First-principles data

| crystal | symmetry | method | remark | net magnetization [μ_B/atom] |
|---|---|---|---|---|
| NaZn(SO₄)F | C2/c | HSE06 | - | 0.00 |
| CaGa₄N₄ | R3̄m | r2SCAN | - | 0.00 |
| Mn₂ZnAs₂ | P4̄m2 | r2SCAN+rVV10 | - | 0.00 |
| NaCuO2 | P4/mmm | PBE | - | 0.18 |
| RaSr₂Bi₂ | P3̄m1 | r2SCAN+rVV10 | - | 0.00 |
| Ba₂TaWO₆ | Fm3̄m | r2SCAN | - | 0.00 |
| CsSn2Br4Cl | I4/mcm | r2SCAN+rVV10 | - | 0.00 |
| Ti₂V₄H₁₃ | Amm2 | r2SCAN | - | 0.00 |
| Ba2NdAlO5 | P21 | HSE06 | 4f moments left out | 0.00 |
| CaCoIr₂B₂ | Cmmm | r2SCAN | - | 0.00 |
| MnCr₃V₃O₇(OH)₇ | P1 | r2SCAN+U+rVV10 | the magnetic order is undecided | 0.68 |
| brookite titanium dioxide | Pbca | r2SCAN | - | 0.00 |